[DFT-HSE06] Cu3Au-type Ni3Sn, Nb at the Sn position (Nb_Sn), 1 of 8 replaced: substitution energy E_sub = -0.49 eV